Calculated properties

compound & space group & case & method & result \\
\hline
Co7InN2 & Fm-3m & - & DFT-r2SCAN & maximum local magnetic moment 2.14 Bohr magnetons; magnetization 1.12 T; abs((N_↑ − N_↓)/(N_↑ + N_↓)) at EF 78 %; energy gain of the FM state over the most stable alternative spin configuration 84 meV per magnetic atom \\
MnTe2 (120) surface & Pnnm & - & DFT-r2SCAN & r²SCAN ΔE_ads(H) 0.49 eV; r²SCAN ΔE_ads(N) 2.14 eV; difference in adsorption energies (H minus N) at the r²SCAN level -1.644 eV \\
Fe4Co8Ga3Ge & R-3m & - & DFT-r2SCAN & E_f -0.25 eV/atom \\
Ga2AlAsTe3 & Cm & neutral missing aluminum atom (VAl) & DFT-r2SCAN & change in total supercell magnetisation on introducing a vacancy 0.00 Bohr magnetons \\
Ti3NbAl2 (10-12) surface & P-3m1 & - & DFT-r2SCAN & workfunction 4.33 eV \\
SrInSnH & P3m1 & (11-20) surface & r2SCAN+rVV10 & E_vac − E_VBM 4.09 eV \\
SmHf2Rh3 & P4/mmm & - & DFT-PBEsol & volume 18.1 Å^3/atom \\
W3Mo4 & I4/mmm & - & DFT-r2SCAN & shear modulus μ 141 GPa; Young's modulus (Y) 365 GPa \\